DFT results

We ran r2SCAN+rVV10 on (111)-oriented polar orthorhombic ZrO₂ (space group Pca2_1) between short-circuited (0001)-oriented ruthenium electrodes (6 cation planes thick, hcp Ru strained to fit the film, abrupt single-domain model, polarization counted from cubic fluorite, with 1/2 O added and 1/2 H added for each outermost cation at its top interface, at the top electrode) (remark: this method missed its lab check; includes any change in the interface's bonding) and found that its n-type SBH difference between polarization states (away from minus toward the electrode) is -0.33 eV and its effective screening length λ_eff is -0.041 Å. We ran DD-RSH-CAM on a Kᵢ center in yttrium aluminum garnet (Al₅Y₃O₁₂) (remark: a lower state may be missing; the carriers may be the host's own; the host's gap may be too wide; this method missed its lab check) and found that its (1+/0) charge transition level above the VBM is 7.61 eV and its (1+/0) charge transition level below the CBM is 0.47 eV. When an ordered alloy with Bi on 1 of 8 As sites in GaAs in F4̄3m, No. 216 (Ga₈As₇Bi (F4̄3m), uncharged cell, stretched in the [111] direction with all other strains free to relax) is calculated with DFT-r2SCAN, the d_min(Ga–As) at peak stress (neighbor pairs of the unstrained lattice) is 2.47 Å, the d_max(Ga–As) at peak stress over pairs that are neighbors at zero strain is 2.97 Å, the d_min(Ga–Bi) at peak stress (neighbor pairs of the unstrained lattice) is 2.67 Å and the d_max(Ga–Bi) at peak stress over pairs that are neighbors at zero strain is 2.89 Å. We ran LC-ωPBE-D3(BJ)/SMD//B3LYP-D4 on the aqueous cleavage of the Ga-N bond of Ga(OH)F(H2O)-NHGa(OH)2(H2O) (a cluster model of GaN) by HF (3 further explicit waters, etchant at 1 mol/L, a path on which the metal first binds the new group) (remark: this method missed its lab check; the change with temperature is unreliable; the metal has fewer neighbors than in many solids, so may react far more easily than its film; the metal may hold too few waters; ωB97M-V's barriers on metals are below measured ones; forms with a further bridge, which can be much lower, were left out) and found that its log10 of the reaction rate per bond in 1/s from the Eyring equation at 80 °C with 1 M etchant is 3.1. We ran DFT-r2SCAN on Cu on Ti's site in rutile TiO2 in P42/mnm (remark: this charge state isn't settled) and found that its nearest-neighbour Cu–O distance, charge state +1 is 1.90 Å and its Δr(Cu) from the lattice site, q = +1 is 0.18 Å. We ran ωB97M-V/SMD//B3LYP-D4 with no outer waters on the [TiCl₃(H₂O)₃] species in an aqueous medium (octahedral coordination, spin doublet) and found that its minimum Ti–Cl Wiberg bond order is 0.58, its Ti–Cl Wiberg bond index (highest value) is 0.81, its lowest Ti–O(H2O) WBI is 0.29 and its WBI_max(Ti–OH₂) is 0.36. We ran DFT-r2SCAN on O on As's site at the As core of the 30° Shockley partial in BAs in F4̄3m, No. 216 (Burgers vector 1/6⟨112⟩, line along ⟨110⟩, glide plane (111), core structure: glide set, with its core atoms paired along the line, one defect per 13.5 Å of line) and found that its d_min(O–X) in bulk, X = any neighboring atom, charge state 0 is 1.45 Å, its Löwdin partial charge of O in the bulk for the 0 charge state is -0.42 e, its Hirshfeld-projected atomic moment of oxygen in the bulk for defect charge 0 is 0.05 μB and its ΔV_rel (bulk, q = 0) is -2.3 Å³. When the reaction Si-H* + Ta(NMe2)5 → Si-NMe2* + TaH(NMe2)4 (ligand's swap with surface hydrogen) on Si(100)-(2×1), with one H on each dimer atom (1.18 nm² cell) is calculated with r2SCAN+rVV10, the final-state Si–N bond length (new bond) is 1.73 Å. When As on Ga's site near the interface of HfO2 on GaAs(110) (7.1 Å into the GaAs from interface 2, the lower (110) face of GaAs against HfO2, at a site bonded to 4 As) is calculated with DFT-r2SCAN (remark: one site in one model; one charge is only metastable; the same calculation in HSE06 missed its lab check), the Et − Ev (0/-1), GaAs is 1.34 eV, the Et − Ev (0/-2), GaAs is 1.25 eV and the Et − Ev (-1/-2), GaAs is 1.16 eV. We ran DD-PBE0 on HSE06 geometries on B_Si-B_C in 3C-SiC (3C polytype, charge -1, spin 1/2, about C3v symmetry, nucleus: C with 1 B at 1.70 Å and 3 Si at 1.89 to 1.90 Å, 2.93 Å from the atom with the most spin, mean of 3 alike) and found that its ¹³C isotropic hyperfine parameter a_iso is 12.2 MHz, its ¹³C anisotropic hyperfine parameter b (A∥ = a + 2b) is 4.86 MHz and its N↑ − N↓ in the atom's Voronoi cell is 0.045 electrons. When Ge–Ge bond scission in Ge(OH)₃-GeH₃ (Ge cluster model) by aqueous OH⁻ in the presence of N(CH₃)₄⁺ (1 M pre-complexed etchant, +3 explicit H2O, associative route) is calculated with ωB97M-V/C-PCM//B3LYP-D4 (remark: this method missed its lab check; ωB97M-V's barriers for Ge and SiGe are far above those from measured etch rates), the Gibbs free energy barrier at 25 °C (largest rise from the reactants or any preceding minimum) is 58.4 kJ mol⁻¹ and the log₁₀(k_TST/s⁻¹) per bond (25 °C, [preassociated etchant] = 1 M) is 2.6. When an O atom (bonded to 2 In and 1 Ga; to 3 In and 1 Ga without the defect; 3.82 Å from the defect) at interstitial H (charge -1; as H on metal; nearest metals Ga at 1.8 Å, In at 2.0 Å, In at 2.7 Å, Ga at 3.2 Å and In at 3.4 Å) in non-crystalline In-Ga oxide of metal composition In:Ga = 1:2 is calculated with DFT-r2SCAN (remark: such values missed their lab check; a learned potential made the glass; usually not the lowest form at this charge), the ¹⁷O quadrupole coupling constant (C_Q) is 3.93 MHz and the asymmetry parameter η of the electric field gradient tensor is 0.48. When an O atom (of a hydroxyl; neighbours Ga at 1.87 Å (which has 4 O), Zn at 2.00 Å (4 O); H at 1.001 Å; 1.0 Å from the defect) at interstitial H (charge -1; as a hydroxyl; nearest metals Ga at 2.5 Å, Zn at 2.5 Å, In at 3.0 Å, In at 3.0 Å and Ga at 3.0 Å) in amorphous In-Ga-Zn oxide (In:Ga:Zn = 1:3:6) is calculated with LAK on r2SCAN geometries (remark: such values missed their lab check; a learned potential made the glass; it may ionize in a larger cell; metals trap two of the electrons, and in HSE06 such forms are almost never as stable as charge +1; the sign means little, as η is near 1), the ¹⁷O quadrupole coupling constant (C_Q) is -5.11 MHz and the asymmetry parameter η of the electric field gradient tensor is 0.92. When a Zn atom (neighbours O at 1.86, 1.87 and 1.94 Å; nearest metal Zn at 3.03 Å; 2.13 Å from the defect) at an O vacancy (charge +2; the missing O was bonded to 1 In and 3 Zn; nearest metals Zn at 2.1 Å, Zn at 2.1 Å, In at 2.5 Å, Zn at 2.8 Å and In at 3.3 Å) in amorphous In-Zn oxide (In:Zn = 1:3) is calculated with LAK on r2SCAN geometries (remark: such values missed their lab check; a learned potential made the glass), the ⁶⁷Zn quadrupolar coupling constant C_Q is 53.5 MHz and the asymmetry parameter η of the electric field gradient tensor is 0.41. We ran r2SCAN+rVV10//rev-vdW-DF2 on *SiH₃SiHSiH₃ decomposition to *SiH₃SiH + *SiH₃ over the Ni/Si-terminated (010) facet of NiSi (lattice constants b < a < c) (remark: the same calculation in rev-vdW-DF2 missed its lab check; the surface itself rearranges; an adsorbate has partly split) and found that its activation barrier relative to the adsorbed reactant is 0.35 eV. When the dissociation of Mo(HI)(NH)I* into Mo(NH)I* and HI* on Mo/N-terminated β-Mo₂N(001) is calculated with r2SCAN+rVV10//rev-vdW-DF2 (remark: the same calculation in rev-vdW-DF2 missed its lab check; the program warned about an electronic state), the activation barrier relative to the adsorbed reactant is 0.05 eV. When a Clᵢ center in wurtzite GaN (charge state +1) is calculated with DFT-r2SCAN, the Cl self-force constant along the softest principal axis is 3.9 eV/Å², the Cl self-force constant in the principal direction of intermediate stiffness is 15.4 eV/Å² and the maximum principal value of the onsite force-constant tensor Φii of the chlorine atom is 36.2 eV/Å². We ran r2SCAN on HSE06 geometries on a Co_Hf center in HfSiO₄ in I4₁/amd, No. 141 (charge -1, spin 2, about C2v symmetry, nucleus: O with 1 Si at 1.63 Å, 1 Co at 2.07 Å and 1 Hf at 2.23 Å, 2.07 Å from the atom with the most spin, mean of 2 alike) and found that its ¹⁷O quadrupolar coupling constant CQ is -3.79 MHz and its N↑ − N↓ in the atom's Voronoi cell is 0.115 electrons. We ran DD-r2SCAN on V_O-F_O in α-quartz SiO₂ in P3₂21, No. 154 (spin magnetic moments of 0 and 1 μB in charge states +3 and +2, respectively, metastable in charge state +2) (remark: one charge is never the lowest (negative U); the pair isn't bound at some charges; an unsure charge correction; from an extrapolated curve; such values missed their lab check) and found that its structural relaxation energy of the q = +2 state from the atomic positions of the q = +3 state is 4.48 eV. We ran ωB97M-V//r2SCAN+rVV10 on the ligand transfer F* + Hhfac → hfac* + HF, which hands hfac to the added Al atom (originally bonded to 5 F) on (011̄2) face of α-AlF₃ after addition of one AlF₃ formula unit (A = 1.92 nm² per surface cell) (remark: not checked against measurements) and found that its pre-reaction adsorption energy, negative for a bound state is -1.78 eV, its ΔE from separated reactants to adsorbed products, prior to desorption is 0.18 eV and its energy change of reaction at infinite separation of reactants and products, using the lowest-energy form of the surface found is -0.64 eV. When the Ta-O pair (Ta on Ru's site and interstitial O) in Ru in P6₃/mmc, No. 194 (96-site cell, d_pair = 3.13 Å, 2 host neighbors in common, CN(O–Ru) = 4) is calculated with RPBE on rescaled r2SCAN geometries (remark: not checked against measurements; may not be converged with the k-mesh), the pair binding energy (positive when binding is favorable) is -0.017 eV. When *NH₂N → *NH₂ + *N over Ir(100) is calculated with rev-vdW-DF2 (remark: not checked against measurements), the reaction energy E_rxn, non-interacting separate adsorbates is -1.18 eV. When the first transition state for Si–O bond cleavage in Si(OH)F₂-OSiH₃ (SiO₂ cluster model) by HF in water (2 further explicit waters, etchant at 1 mol/L, associative path; at this point: Si-F forms and H transfer) is calculated with ωB97M-V/SMD//B3LYP-D4, the Wiberg index of the scissile Si–O bond to the leaving group is 0.75, the IAO atomic charge at the Si centre is 2.02 e, the leaving O atom charge (IAO) is -1.02 e and the Wiberg bond index of the forming Si–F bond is 0.19. When Al substituting for Ga near the pseudomorphic Al₀.₂₅Ga₀.₇₅N/GaN(0001) interface (4.2 Å into the GaN from interface 2, the N face, (000-1), of GaN against Al0.25Ga0.75N, at a site bonded to 4 N, Fermi level at the VBM of GaN, against fcc Al and α-Ga) is calculated with DFT-r2SCAN (remark: one site in one model; not checked against measurements), the ΔHf (q = 0) is -1.92 eV. We ran RPBE on r2SCAN+rVV10 geometries on a shorted capacitor of polar (Pca21) Hf0.5Zr0.5O2 (001) between Ti-ended TiN(111) electrodes (8 cation planes thick, ordered alloy, rock-salt TiN strained to fit the film, abrupt single-domain model, polarization counted from cubic fluorite, with 1/2 O added and 1/2 H added for each outermost cation at its top interface) (remark: not checked against measurements; such voltages were far off in lab checks, mostly with the wrong sign) and found that its built-in voltage (ΦBn,top − ΦBn,bottom)/q at D = 0 is 0.25 V. When substitutional S–V_Al pair diffusion along the Σ3 (111)[11̄0] symmetric tilt grain boundary in CsCl-type RuAl is calculated with DFT-PBEsol (remark: not checked against measurements; the defect's lowest form includes an antisite, and might come apart; not relaxed in its magnetic state), the E_seg relative to the same defect in bulk RuAl (negative = bound) is -1.63 eV. We ran transition-state theory on PBEsol on a single Mg adatom at an A step (with a square microfacet) of Pt(111) (remark: the same calculation in r2SCAN+rVV10 missed its lab check on barriers; the prefactor is assumed, and may be tenfold off) and found that its interlayer mass-transport rate per path, exchange mechanism, downward, at 25 °C is 3.7 s⁻¹, its interlayer mass-transport rate per path, exchange mechanism, downward, at 100 °C is 920 s⁻¹, its interlayer mass-transport rate per path, exchange mechanism, downward, at 250 °C is 500000 s⁻¹ and its interlayer mass-transport rate per path, exchange mechanism, downward, at 400 °C is 1.7e+07 s⁻¹. When adsorbed CoH(PF₃)₄ on CoSi(100) (mixed Co/Si termination, I precoverage 3.8 nm⁻²) (lateral cell area: 1.56 nm²) is calculated with rev-vdW-DF2 (remark: the search may have missed a lower arrangement of the layer), the Bader charge on the adsorbate (net) is -0.12 e, the Δφ on adsorption is -0.15 eV and the highest harmonic vibrational frequency of the adsorbate is 1965 cm⁻¹. When oxygen interstitial close to the amorphous HfO₂/amorphous InGa₃Zn₂O₈ interface (3.4 Å from interface 2 on the a-HfO₂ side, q = +2: 2 Hf + 1 O neighbours, q = -2: 3 Hf neighbours, EF = E_VBM(a-InGa₃Zn₂O₈), O₂ molecule as reference) is calculated with DFT-r2SCAN (remark: one site in one model; not checked against measurements), the ΔHf (q = 0) is 0.87 eV. We ran PBE0-D3(BJ)//ωB97X-D3(BJ) on the gas-phase ion-pair formation e⁻ + Pd(OH)(hfac) → Pd(OH)⁺ + hfac⁻ + e⁻ (hfac: hexafluoroacetylacetonato) (remark: not checked against measurements) and found that its thermodynamic threshold energy at 0 K is 7.87 eV. We ran ωB97M-V with measured sublimation enthalpies and rev-vdW-DF2's formation energy of the solid on the reaction 1/2 [Cu(Me-amd)]2(g) + 7/6 [AlCl3]2(g) + 7/2 H2(g) → CuAl2(s) + 1/3 AlH2(Me-amd)(g) + 2/3 CH3CHNCH3(g) + 2/3 HCN(g) + 7 HCl(g) (Me-amd: N,N'-dimethylacetamidinate) (remark: this method missed its lab check) and found that its ΔH_rxn(298 K) is 8.74 eV. When an H atom (neighbours Ga at 1.59 Å (which has 3 O), In at 2.40 Å (5 O); nearest O at 2.50 and 2.75 Å) at an O vacancy holding one H (charge +1; as H on metal; the missing O was bonded to 2 In and 1 Ga; nearest metals Ga at 1.7 Å, In at 2.4 Å, In at 2.6 Å, In at 3.3 Å and In at 3.6 Å) in amorphous In-Ga-Zn oxide (In:Ga:Zn = 4:1:1) is calculated with HSE06 on r2SCAN geometries (remark: such values missed their lab check, which had only other elements; a learned potential made the glass), the ²H quadrupole coupling constant C_Q is 0.068 MHz and the asymmetry parameter η of the electric field gradient tensor is 0.16.